{"compound": "monoclinic LuYLa2O6", "space_group": "P21/c, monoclinic", "method": "MACE-MPA-0 (machine-learned potential)", "mean atomic volume [Å3/atom]": 15.1}